Calculated properties

trigonal SrBi₂O₆ in P3̄1m, #162, at 5 GPa; MS-PBEl; CBM effective mass 0.41 m_e
MgSnSb2 in I-42d; PBEsol; elastic stiffness c33 52.90 GPa; elastic stiffness c44 21.74 GPa; isotropic Poisson ratio (VRH) 0.324; longitudinal wave velocity of the polycrystalline aggregate 3.597 km/s; transverse sound velocity vt of the polycrystalline aggregate 1.837 km/s; θD^el 188.4 K
tetragonal TiNbAu₈Ag₂ in P4/mmm, #123; PBEsol; volume per atom 17 Å^3/atom
tetragonal FeGaAl in I4mm, #107, at 6 GPa; OFR2; volume per atom 12 Å^3/atom
trigonal Li₂AgF₃ in P3̄m1, #164, at 3 GPa; PBEsol (remark: doubtful: two programs disagree under PBEsol); directionally averaged hole effective mass (harmonic mean) 2.562 m_e
orthorhombic SnCd₃SeTe₃ in Amm2, #38; HSE06; volume per atom 33 Å^3/atom
In2BiSb in P-4m2; LDA; GH 17.91 GPa; Hill-averaged Young's modulus 47.18 GPa; elastic stiffness c11 69.88 GPa; elastic stiffness c12 24.79 GPa; elastic stiffness c13 34.82 GPa; elastic stiffness c33 58.94 GPa
tetragonal Co₂WSi₃ in P4̄m2, #115; r2SCAN; unit cell dimension a 3.846 angstrom; c-axis length 5.434 angstrom; mass density 7.974 g/cm³; average nearest-neighbour interatomic distance 2.352 angstrom
MnRh2In in P4/mmm, -2% biaxial strain in the (001) plane; r2SCAN+SOC; N(E) within ~0.2 eV of EF 0.453 states/eV per atom; largest atomic spin magnetic moment 3.935 Bohr magnetons; largest magnitude of the atomic orbital moment μL 0.015 Bohr magnetons
trigonal SnPdTe₃Se in P3m1, #156, (0001)-plane biaxial strain: -0.75%; r2SCAN; out-of-plane strain normal to (0001) 1.238 %
rhombohedral In₂RuAlO₆ in R3̄, #148; MACE-MPA-0 (machine-learned potential) (remark: without LO-TO splitting); maximum zone-center phonon frequency (no LO-TO splitting) 589 cm⁻¹
tetragonal Ba₂CaCu₂Tl₂O₈ in I4/mmm, #139, +2.4% axial strain in the [100] direction; r2SCAN; N(E) within ~0.4 eV of EF 0.139 states/eV per atom; strain-induced change in total energy 2.925 meV/atom; stress along the uniaxial loading direction (positive for tension) 2.892 GPa
SrAg2GeSi in I4mm; LDA (remark: doubtful: it includes the strain energy of another functional's geometry); formation enthalpy -0.4 eV atom⁻¹
monoclinic CoNi₂Cu₃Al₆ in Pm, #6, (001)-plane biaxial strain: +1.5%; PBEsol; longest Ni bond length in the first coordination shell 2.533 angstrom; out-of-plane strain normal to (001) -1.484 %
trigonal PtCu₃Al₆ in P3m1, #156, (0001)-plane biaxial strain: +1.2%; EAM (force field); strain-induced change in total energy 1.918 meV/atom; mean in-plane stress σ∥ (positive = tensile) 1.567 GPa
tetragonal ZrTiIr₄Cu₂ in P4/mmm, #123, (100) biaxial strain, ε∥ = +2%, ε⊥ = 0; r2SCAN; average nearest-neighbour interatomic distance 2.706 angstrom; shortest bond length from Zr to its first coordination sphere 2.771 angstrom; longest Zr bond length in the first coordination shell 2.834 angstrom